Simulation summary

Within WC, Al4 Cd1 S1 Sb4(11-20) surface (R3m) (4.3 Å thick) is found to have an ionization potential of 5.17 eV. Within HSE06, the (1 0 0) surface of potassium zirconium fluoride (KZrF5) (Immm) (10.4 Å thick) is found to have an ionization potential of 9.47 eV. Within r²SCAN, the (100) surface of BaCoTe2O8 (C2/m) (12.7 Å film) is found to have an ionization potential of 5.22 eV. Within PBEsol, alpha-Na2UO4(1 0 0) surface (11.4 Å thick) is found to have an ionization potential of 5.67 eV. The (110) surface of RbAg3Se2 (C2/m) (8.3 Å film) was studied in r2SCAN+SOC, where its ionization potential equals 4.34 eV. The (100) surface of Cs2SnCl4Br2 (I4/mmm) (15.0 Å film) was studied in PBEsol, where its ionization potential equals 6.92 eV. Within vdW-DF2, a (001) film of RbAgS3 (about 10 Å thick (on the ordered crystal's own axes), with Se for the outermost S) is found to have an ionization potential of 5.05 eV. Within HSE06, the (1 1 0) surface of Rb-Ba-Hg-Bi compound RbBaHgBi (F-43m) (5.9 Å thick) is found to have an ionization potential of 3.03 eV. The (001) surface of ZnSb2 (P21/c) (12.9 Å film) was studied in BEEF-vdW, where its ionization potential equals 4.99 eV. As1 Ba4 Br5(1 0 0) surface (Immm) (4.9 Å thick) was studied in HSE06, where its ionization potential equals 4.08 eV. Within r²SCAN, Br1 Cs1 F6(11-20) surface (R-3m) (8.6 Å thick) is found to have an ionization potential of 8.09 eV. Within HSE06, the (10-10) surface of sodium thallium chromium chloride (NaTl2CrCl6) (P-3m1) (6.0 Å thick) is found to have an ionization potential of 7.40 eV. A freestanding sheet of Se1 Te2 (R3m) (2L) was studied in LDA (remark: doubtful), where its ionization potential equals 5.78 eV. The (11-20) surface of cesium lead thallium bromide (CsPbTlBr6) (P312) (7.5 Å thick) was studied in HSE06, where its ionization potential equals 7.34 eV. Within HSE06, Pt substituting for Ni in a sheet of nickel sulfide (NiS2) (substituted fraction x = 1/8) is found to have an ionization potential of 6.30 eV. Ge2 In1 K1 O6(0 0 1) surface (C2/c) (5.4 Å thick) was studied in LDA, where its ionization potential equals 6.11 eV. Within HSE12s, the (0 1 0) surface of magnesium gold bismuth telluride (MgAuBiTe3) (P21/m) (8.8 Å thick) is found to have an ionization potential of 5.63 eV. Within WC, ordered Mg0.4Zn0.6Se0.8Te0.2(11-20) surface (R3m) (8.2 Å thick) is found to have an ionization potential of 5.71 eV. Within HSE06, the (0 1 0) surface of copper cadmium aluminum telluride (CuCdAlTe3) (Cm) (8.7 Å thick) is found to have an ionization potential of 5.55 eV. A film, in (110) orientation, of thallium bismuth telluride (Tl5BiTe4) (thickness t ≈ 9 Å (ordered-cell indices), In substitution at the outermost Tl sites) was studied in r²SCAN, where its ionization potential equals 4.56 eV. Within r2SCAN+SOC, Mg1 Pb2 S1 Se2(1 0 0) surface (Imm2) (8.1 Å thick) is found to have an ionization potential of 4.86 eV. The (11-20) surface of YAgSe2 (P-3m1) (4.0 Å film) was studied in r²SCAN, where its ionization potential equals 5.62 eV. ordered In0.6Ga0.4P0.2As0.8(0 1 0) surface (Cm) (6.2 Å thick) was studied in PBEsol, where its ionization potential equals 5.02 eV. InRhO3 perovskite(1 0 0) surface (10.8 Å thick) was studied in r²SCAN, where its ionization potential equals 5.30 eV. Within revTPSS, the (110) surface of RbK2H2F (I4/mmm) (11.2 Å film) is found to have an ionization potential of 3.87 eV. The (0 0 1) surface of potassium scandium titanium oxide (KScTi2O6) (C2/c) (8.8 Å thick) was studied in WC, where its ionization potential equals 5.67 eV. Cl2 Cu1 Li4 N1(1 0 0) surface (Immm) (7.2 Å thick) was studied in r²SCAN, where its ionization potential equals 3.39 eV. Within optB88-vdW, a (101) film of CaCl2 (about 14 Å thick, with F for the outermost Cl) is found to have an ionization potential of 5.79 eV. Within N12, a sheet of ZrTiI4 is found to have an ionization potential of 3.82 eV. Within PBEsol, the (11-20) surface of calcium plutonium oxide (CaPuO4) (R-3m) (3.8 Å thick) is found to have an ionization potential of 4.15 eV. The (100) surface of CdZn4SeTe4 (Imm2) (8.6 Å film) was studied in r²SCAN, where its ionization potential equals 5.59 eV. The (001) surface of Sn3Se4 (C2/m) (12.4 Å film) was studied in r²SCAN, where its ionization potential equals 5.03 eV.